Simulation summary

We ran PBEsol on IrNi5 (P-62m) (at 8 GPa) and found that its total magnetic moment per atom is 0.61 Bohr magnetons per atom.